formula & symmetry & case & theory & remark & energy of the overall reaction per atom removed [eV] \\
\hline
amorphous HfO2 with 6.7 F per nm² & - & reaction Hf* + 4 F* + 2 PMe3(g) → Hf vacancy + HfF4(PMe3)2(g) at a top Hf atom (originally bonded to 5 F and 1 O), 1.19 nm² cell & rev-vdW-DF2//r2SCAN+rVV10 & not checked against measurements; one patch of a glass that a learned potential made; the surface is metastable, as it has a lower form & 1.90 \\
YF3(010) slab & - & reaction Y* + 3 F* + 2 Sn(acac)2(g) → Y vacancy + YF(acac)2(g) + 2 SnF(acac)(g) at a top Y atom (originally bonded to 8 F), 1.66 nm² surface cell & ωB97M-V//r2SCAN+rVV10 & r2SCAN+rVV10 missed its lab check on which materials etch & 5.00 \\
bulk Rh & Fm-3m & etch reaction Rh(s) + 2 Hhfac(g) → Rh(hfac)2(g) + H2(g) & RPBE//r2SCAN+rVV10 & only r2SCAN+rVV10 has a lab check's verdict & 1.68 \\
β-ZrF4(100) with one added ZrF4 unit & - & reaction Zr* + 4 F* + 2 Sn(acac)2(g) → ZrF2(acac)2(g) + 2 SnF(acac)(g) at the added Zr atom (originally bonded to 6 F), 1.54 nm² surface cell & RPBE//r2SCAN+rVV10 & r2SCAN+rVV10 missed its lab check on which materials etch & -1.03 \\
Mo(110) with an adatom & - & reaction Mo* + 3 Hhfac(g) → Mo(hfac)3(g) + 1.5 H2(g) at the added Mo atom (originally bonded to 4 Mo), 1.75 nm² cell & RPBE//r2SCAN+rVV10 & not checked against measurements & -1.19 \\
HfF4 (bulk) & C2/c & etch reaction HfF4(s) + iPrOH(g) → HfF3(OiPr)(g) + HF(g) & RPBE//r2SCAN+rVV10 & only r2SCAN+rVV10 has a lab check's verdict & 0.89 \\
fluorinated monoclinic HfO2(-111), with 18.3 F per nm² & - & reaction Hf* + 4 F* + 2 HBr(g) → Hf vacancy + HfF2Br2(g) + 2 HF(g) at a top Hf atom (originally bonded to already come out onto the surface, 6.3 Å from its site, and has 6 F), in a rebuilt form of the surface, 1.31 nm² cell & r2SCAN+rVV10 & this method missed its lab check on which materials etch; the surface has many rebuilt forms, and lower ones may exist; the surface is metastable, as it has a lower form & 3.21 \\
GaF3(01-12) (5-fold-coordinated site) & - & reaction Ga* + 3 F* + 3 HCl(g) → Ga vacancy + GaCl3(g) + 3 HF(g) at a top Ga atom (originally bonded to 5 F), 2.01 nm² surface cell & ωB97M-V//r2SCAN+rVV10 & r2SCAN+rVV10 missed its lab check on which materials etch & 3.36 \\
InF3(01-12) slab & - & reaction In* + 3 F* + HI(g) → In vacancy + InF2I(g) + HF(g) at a top In atom (originally bonded to 6 F), 1.17 nm² surface cell & ωB97M-V//r2SCAN+rVV10 & r2SCAN+rVV10 missed its lab check on which materials etch & 3.83 \\
ZnF2 (110) with one ZnF2 unit added & - & reaction Zn* + 2 F* + 2 Hhfac(g) → Zn(hfac)2(g) + 2 HF(g) at the added Zn atom (originally bonded to 5 F), 1.65 nm² surface cell & RPBE//r2SCAN+rVV10 & r2SCAN+rVV10 missed its lab check on which materials etch; a structure isn't fully relaxed & 0.01 \\
a-AlOF & - & reaction Al* + 3 F* + 3 SiCl4(g) → Al vacancy + AlCl3(g) + 3 SiFCl3(g) at a top Al atom (originally bonded to 4 F and 2 O), surface: rebuilt, cell area: 1.39 nm² & RPBE//r2SCAN+rVV10 & r2SCAN+rVV10 missed its lab check on which materials etch; one site of one small amorphous model & 2.27 \\
fluorinated β-Ga2O3(010), with 11.6 F per nm² & - & reaction Ga* + 3 F* + 3 Sn(acac)2(g) → Ga vacancy + Ga(acac)3(g) + 3 SnF(acac)(g) at a top Ga atom (originally bonded to 3 F and 2 O), 1.37 nm² cell & rev-vdW-DF2//r2SCAN+rVV10 & r2SCAN+rVV10 missed its lab check on which materials etch; the surface is metastable, as it has a lower form & 2.30 \\
bulk LaF3 & P-3c1 & etch reaction LaF3(s) + CH3CN(g) → LaF3(CH3CN)(g) & rev-vdW-DF2//r2SCAN+rVV10 & only r2SCAN+rVV10 has a lab check's verdict & 3.07 \\
MgF2(110) & - & reaction Mg* + 2 F* + NH3(g) → Mg vacancy + MgF2(NH3)(g) at a top Mg atom (originally bonded to 5 F), 1.58 nm² cell & r2SCAN+rVV10 & not checked against measurements & 4.93 \\
MgCl2 (bulk) & R-3m & etch reaction MgCl2(s) + 2 H(Me2amd)(g) → Mg(Me2amd)2(g) + 2 HCl(g) (Me2amd = N,N'-dimethylacetamidinate) & RPBE//r2SCAN+rVV10 & only r2SCAN+rVV10 has a lab check's verdict & 2.31 \\
alpha-AlF3 (01-12) slab with one surplus AlF3 formula unit on the surface & - & reaction Al* + 3 F* + 2 Sn(acac)2(g) → AlF(acac)2(g) + 2 SnF(acac)(g) at the added Al atom (originally bonded to 5 F), 1.92 nm² surface cell & r2SCAN+rVV10 & this method missed its lab check on which materials etch & 1.95 \\